Calculated properties

FeCo₂AlC (iron cobalt aluminum carbide) (#123), (100) in-plane biaxial strain of -2% by MACE-MPA-0 (machine-learned potential) → wavenumber of the lowest-lying optical phonon at the Brillouin zone centre (negative if imaginary) 132.1 1/cm
BaMg₂H₆ (barium magnesium hydride) (#123) by PBEsol → wavenumber of the lowest-lying optical phonon at the Brillouin zone centre (negative if imaginary) 155.9 1/cm, mean electronic dielectric constant ε∞ 4.006, directionally averaged long-wavelength refractive index 2.001, ne − no -0.147
Nb (#70), (010) in-plane biaxial strain of +0.75% by GFN1-xTB (tight binding) (remark: doubtful: it relaxed to a cell whose proportions differ from the given one's by over 8%) → wavenumber of the lowest-lying optical phonon at the Brillouin zone centre (negative if imaginary) 54.43 1/cm
TiAu₂ intermetallic (#139), (100) in-plane biaxial strain of -2.4% by MACE-MPA-0 (machine-learned potential) → wavenumber of the lowest-lying optical phonon at the Brillouin zone centre (negative if imaginary) 106.7 1/cm
A15 AuTa₃, [001] axis strained uniaxially by +0.5% by HSE06 → wavenumber of the lowest-lying optical phonon at the Brillouin zone centre (negative if imaginary) 77.34 1/cm
In3Ga3As2Sb4 (Pmm2) by r2SCAN → wavenumber of the lowest-lying optical phonon at the Brillouin zone centre (negative if imaginary) 33.95 1/cm, direction-averaged lattice contribution to the thermal conductivity at 300 K 9.027 W/m·K, Tr(κL)/3 at 300 K with zero isotopic mass variance 9.094 W/m·K
LiCaP (lithium calcium phosphide) (#187) by PBEsol → wavenumber of the lowest-lying optical phonon at the Brillouin zone centre (negative if imaginary) 130.8 1/cm
SrHfO3 (Cmcm) by PBEsol → wavenumber of the lowest-lying optical phonon at the Brillouin zone centre (negative if imaginary) 56.65 1/cm, mean electronic dielectric constant ε∞ 4.428, directionally averaged long-wavelength refractive index 2.104
Mo3Co3Al2 (R32), at 8 GPa by PBEsol → wavenumber of the lowest-lying optical phonon at the Brillouin zone centre (negative if imaginary) 78.78 1/cm
Ge₅SiSn₂ (#156), [0001] axis strained uniaxially by -3% by r2SCAN → wavenumber of the lowest-lying optical phonon at the Brillouin zone centre (negative if imaginary) 41.94 1/cm
AgIn₂SnBi intermetallic (#156) by LDA → wavenumber of the lowest-lying optical phonon at the Brillouin zone centre (negative if imaginary) 60.60 1/cm
HgS₂Te₂Zn₃ (#156) by PBEsol → wavenumber of the lowest-lying optical phonon at the Brillouin zone centre (negative if imaginary) 15.38 1/cm